Computed values

formula; space group; measured; functional; result
tetragonal TeI4; No. 141; TeI4 (phase not stated): formation enthalpy -41.1 kJ/mol (average from literature data); DFT (LDA); ΔHf -0.08 eV per atom
monoclinic Ga2BaGe2O8; No. 14; static permittivity 7 (P21/a, ceramic, at ~13 GHz, 98% dense); PBE0; total (electronic + ionic) dielectric constant 7.2